Simulation summary

According to r²SCAN+D3(BJ), Ta<sub>5</sub>S<sub>8</sub> (C2/m, monoclinic) (at 6 GPa) has a largest S–ligand distance in the first coordination shell of 2.511 angstrom and a relative volume change of -5.997 %.

At the HSE06+D3 level, C<sub>8</sub>H<sub>16</sub>N<sub>2</sub>O<sub>8</sub>S<sub>2</sub> (P-1, triclinic) shows a largest S–ligand distance in the first coordination shell of 1.339 angstrom.

According to r2SCAN, Cu<sub>2</sub>SO<sub>3</sub> (P2<sub>1</sub>/c, monoclinic) (+1.6% biaxial strain in the (010) plane) has a largest S–ligand distance in the first coordination shell of 1.537 angstrom and a strain perpendicular to the (010) plane of -1.659 %.

At the r2SCAN level, CsGeTaS<sub>5</sub> (P-1, triclinic) (at 2 GPa) shows a largest S–ligand distance in the first coordination shell of 2.553 angstrom and a relative volume change of -9.993 %.

According to r²SCAN+rVV10, PbS3 (P21/m) (at 1.5 GPa) has a largest S–ligand distance in the first coordination shell of 2.927 angstrom and a relative volume change of -6.373 %.

According to HSE06, bismuth oxysulphide (Pnnm, orthorhombic) has a largest S–ligand distance in the first coordination shell of 3.903 angstrom.

At the HSE06 level, AuAgS<sub>4</sub> (P2/c, monoclinic) (+1% biaxial strain in the (001) plane) shows a largest S–ligand distance in the first coordination shell of 2.038 angstrom and a strain perpendicular to the (001) plane of -0.637 %.

At the r²SCAN+D3(BJ) level, As4SO7 (P-1) (at 4.5 GPa) shows a largest S–ligand distance in the first coordination shell of 2.019 angstrom and a relative volume change of -14.90 %.